Calculations on La4Pd3Ge (space group No. 25) with r²SCAN yield a second-order elastic constant C44 of 24.5 GPa, a second-order elastic constant C55 of 13.7 GPa and a second-order elastic constant C66 of 27.9 GPa.